r²SCAN predicts that S transport along the Σ7 symmetric tilt grain boundary of fcc Cu (boundary plane (321), tilt axis [-111]) (remark: this method missed its lab check; may depend on the cell's width) has a S interstitial(cy) migration barrier along [-111] of 0.95 eV and a S interstitial(cy) migration barrier along [1-45] of 0.95 eV.